TASK on r2SCAN geometries run on Ga-doped Si3Ge (P-4m2, 1.04% of Si sites substituted, 3.8×10²⁰ cm⁻³), ordered alloy, periodic array of neutral dopants, site beside 2 Si and 2 Ge, at the undoped r2SCAN lattice, site symmetry mm2, no spin-orbit coupling (remark: the same calculation in HSE06 missed its lab check; another form is close in energy, and other methods may prefer it) finished: calculated change in the band gap (undoped host with as many holes in jellium) = 0.008 eV, optical effective mass (undoped host with as many holes in jellium) = 0.295 m_e, unscreened plasma energy (undoped host with as many holes in jellium) = 1.33 eV